Task: estimate the PET-MAD-S 1.6 (machine-learned potential) result for intermetallic Y2ZnIn (space group P4/mmm) (remark: without LO-TO splitting).
Answer: maximum zone-center phonon frequency (no LO-TO splitting) 152 cm^-1

Q: What does MS1 give for Mo substituting for W in Ti3WAl2 (space group P4/mmm) (1 in 4)?
A: The average DOS within approximately ±0.4 eV of the Fermi level is 0.655 states/eV per atom.

Task: estimate the r2SCAN+SOC result for the (110) surface of Ta5Nb4Pt (space group P4/mmm) (9.3 Å film) (remark: doubtful: it includes the strain energy of another functional's geometry).
Answer: surface energy 2.4 J m⁻²

Task: estimate the DFT (LDA) result for Rb2PoCl6 (101) (space group I4/m) (6.0 Å film).
Answer: theoretical smallest direct gap 3.668 eV

Q: What does r2SCAN+SOC give for a neutral Cu vacancy (VCu) in intermetallic Pt4AuCu (space group P4/mmm) (24-atom cell, from the pure elements) (remark: doubtful: it includes the strain energy of another functional's geometry)?
A: The defect formation enthalpy ΔHf is 1.5 eV.

Task: estimate the hybrid DFT (HSE06) result for a substitutional Cu impurity at the Au site (CuAu) in intermetallic Pd2AuGa2 (space group P4/mbm) (1 in 6) (remark: doubtful: it includes the strain energy of another functional's geometry).
Answer: substitution energy 0.2 eV

Q: What does DFT (LDA) give for Sc5GeTe5 (100) (space group C2/m) (18.1 Å film) (remark: doubtful: it includes the strain energy of another functional's geometry)?
A: The surface energy is 1.1 J m⁻².

Task: estimate the DFT (r2SCAN) result for neutral Rh on the Ge site (RhGe) (site 3 of 3) in strontium rhodium palladium germanide (Sr2Rh3PdGe4) (space group P-4m2) (30-atom cell).
Answer: average DOS within approximately ±0.4 eV of the Fermi level 0.571 states/eV per atom

Q: What does r2SCAN+rVV10 give for a substitutional Pb impurity at the In site (PbIn) (site 1 of 2) in indium aluminum arsenide (In2Al5As7) (space group R3m) (1 in 6) (remark: doubtful: it includes the strain energy of another functional's geometry)?
A: The substitution energy is 1.7 eV.

Task: estimate the DFT (r2SCAN) result for the (110) surface of YZr2Ga (space group Cmcm) (8.3 Å film).
Answer: average DOS within approximately ±0.2 eV of the Fermi level 1.004 states/eV per atom

Task: estimate the hybrid DFT (HSE06) result for the (10-10) surface of Au6GeBi2 (space group P-3m1) (10.1 Å film).
Answer: average DOS within approximately ±0.2 eV of the Fermi level 0.283 states/eV per atom

Q: What does MS1 give for a two-dimensional structure of zirconium tantalum telluride (Zr2TaTe6) (space group C2/m) (1 layer)?
A: The average DOS within approximately ±0.2 eV of the Fermi level is 0.465 states/eV per atom.